Simulation summary

Cs2 O1 [R3̄m, no. 166], fixed Rb₂O cell by DFT-HSE06 -> computed smallest direct gap 3.109 eV